{"compound": "O-terminated diamond (110)–Zn interface", "method": "r2SCAN with HSE06 band edges", "remark": "this method failed its lab check", "electron barrier [eV]": 3.69, "hole barrier [eV]": 1.60}
{"compound": "I4/mmm Ba2HfS4(001) on Pmc21 ScAlN2(010) [wurtzite (10-10)]", "method": "r2SCAN+rVV10", "work of separation [J/m²]": 1.61, "shortest distance across [Å]": 2.59, "interface dipole [eV]": -0.42}